optB88-vdW//rev-vdW-DF2 run on CH3CHNCH3 adsorbed on Ni/Si-terminated NiSi(010) (axes b < a < c) (remark: the same calculation in rev-vdW-DF2 missed its lab check) finished: E_ads (negative if bound) = -2.23 eV, formation energy relative to CH4(g), NH3(g) and H2(g) = 1.18 eV
rev-vdW-DF2//r²SCAN+rVV10 run on F-terminated bixbyite In2O3(111) (3.4 F nm⁻²), ligand transfer F* + AlCl(CH3)2 → Cl* + AlF(CH3)2, which hands Cl to a top In atom (originally bonded to 3 O and 3 F), 1.78 nm² surface cell (remark: r2SCAN+rVV10 missed its lab check on barriers; a higher saddle may lie on the way; a lower path may exist; the reagent may bind far more strongly at the surface's O; the saddle may be that of another motion) finished: activation energy Ea, referenced to the adsorbed state = 1.24 eV
r²SCAN run on am-Ga2O3, O atom (bonded to 3 Ga; 2.99 Å from the defect) at an O vacancy (charge 0; the missing O was bonded to 3 Ga; nearest metals Ga at 1.4 Å, Ga at 1.8 Å, Ga at 2.2 Å, Ga at 2.8 Å and Ga at 3.0 Å) (remark: such values missed their lab check; a learned potential made the glass) finished: ¹⁷O quadrupolar coupling constant C_Q = 4.51 MHz, EFG asymmetry parameter η = 0.51
PBEsol run on monoclinic (P21/c) HfO2 with La on 6.25% of the cation sites and H on 3.12% of the anion sites, stress-free, one quasi-random Hf30La2O62H2 cell finished: tr(ε^S)/3 (static, relative) = 18.9, lowest principal low-frequency permittivity at constant strain, electronic plus ionic = 15.7, intermediate principal static dielectric constant (strain-clamped) = 19.7, highest principal component of the static clamped-strain permittivity = 21.3
B3LYP-D4/C-PCM with no outer waters run on aqueous-phase [Hf(C5HF6O2)(OH)3(H2O)], distorted octahedral, singlet, ligand bound by 2 carbonyl O; ligand, in any protonation state: hexafluoroacetylacetonate finished: shortest bond length from Hf to the ligand's carbonyl O = 2.218 Å, longest bond length from Hf to the ligand's carbonyl O = 2.254 Å, minimum hafnium–oxygen bond length to an OH ligand = 1.993 Å, d_max(Hf–OH) = 2.003 Å, Hf–O(water) bond distance = 2.336 Å
rev-vdW-DF2 run on reaction Al(N(CH3)2)2Cl* → Al(N(CH3)2)2* + Cl* on Al/Cu-terminated η2-CuAl(001) (axes b < c < a) (remark: this method missed its lab check) finished: intrinsic activation energy of the surface step, from the adsorbed reactant = 0.95 eV, ETS − E(gas-phase reactant) = -2.28 eV
ωB97M-V//ωB97X-D3(BJ) run on gaseous Rh(CH3O)2F4 (remark: the doublet is spin-contaminated, so the true gap may be twice this) finished: E(S = 1/2) − E(S = 3/2) = 3.6 kJ/mol
HSE06 on r²SCAN geometries run on amorphous Ga-Zn oxide (Ga:Zn = 1:1), H atom (neighbours Ga at 1.69 Å (which has 3 O), Zn at 1.83 Å (4 O); nearest O at 2.60 and 2.81 Å) at an O vacancy holding one H (charge 0; as H on metal; the missing O was bonded to 1 Ga and 2 Zn; nearest metals Ga at 1.7 Å, Zn at 2.0 Å, Zn at 2.1 Å, Ga at 2.9 Å and Zn at 3.3 Å) (remark: not checked against measurements; a learned potential made the glass; it may ionize in a larger cell; this form is never the stable one in HSE06) finished: A_iso(¹H) = 102 MHz, principal hyperfine parameter Aii of ¹H (smallest in magnitude) = 99.0 MHz, A_mid(¹H) (hyperfine principal value of intermediate magnitude) = 100 MHz, A_max(¹H) (hyperfine principal value of largest magnitude) = 108 MHz
LAK on r²SCAN geometries run on Si-substituted GaAlAs2 (P-4m2, 1.56% of As atoms replaced, dopant density 3.4×10²⁰ cm⁻³), chemically ordered alloy, periodic neutral impurities, r2SCAN lattice of the undoped host, spin-orbit coupling neglected (remark: the same calculation in HSE06 missed its lab check) finished: shift of the absorption onset to higher energy on adding as many holes to the rigid bands of the undoped host = 0.153 eV, optical effective mass m*_opt (undoped host, rigid bands, same hole concentration) = 0.483 mₑ, unscreened ħω_p (undoped host, rigid bands, same hole concentration) = 0.988 eV
r²SCAN+rVV10 run on ferroelectric Pca2_1 Hf0.5Zr0.5O2(001) film sandwiched between W(110) electrodes under short-circuit conditions, 8 cation planes thick, ordered alloy, bcc W strained to fit the film, abrupt single-domain model, polarization counted from cubic fluorite, with Mo in place of all the outermost cations and 1 O added for each outermost cation at its top interface, polarized away from the top interface, at the interface that the polarization points toward (remark: not checked against measurements) finished: density of atomic contacts across the interface between film-side O and electrode-side W = 8.8 per nm², shortest distance from a film oxygen atom to an electrode tungsten atom = 2.01 Å, mean contact distance d(O_film–W_electrode) = 2.08 Å, density of atomic contacts across the interface between film-side Zr and electrode-side W = 15.1 per nm², shortest distance from a film zirconium atom to an electrode tungsten atom = 2.83 Å, mean contact distance d(Zr_film–W_electrode) = 3.27 Å
TASK on r²SCAN geometries run on 4H-SiC (P63mc) with a substitutional V concentration of 1.3×10²¹/cm³ (2.78% of Si lattice sites), periodic supercell, dopant charge state q = 0, k site next to 4 C, undoped r2SCAN cell parameters, site point group Cs, SOC not included (remark: not checked against measurements; another form is close in energy, and other methods may prefer it; one dopant per cell can't show mixed charge states) finished: number of free charge carriers in the host bands per impurity atom = 0.00
HSE06 run on HfZrO4 in Pc, Al on Zr's site next to Y on Zr's site, an ordered alloy, in its lowest form at each charge (remark: the pair may not be bound; not checked against measurements) finished: P_min (q = -2, EF at VBM), lowest principal value of the elastic dipole tensor Pij (P > 0 for expansion) = 0.0 eV, intermediate principal value of the elastic dipole tensor (positive = expansive) for charge state -2, Fermi level at the VBM = 2.8 eV, largest elastic dipole eigenvalue at charge -2, Fermi energy at the valence-band maximum (positive if the lattice expands) = 15.3 eV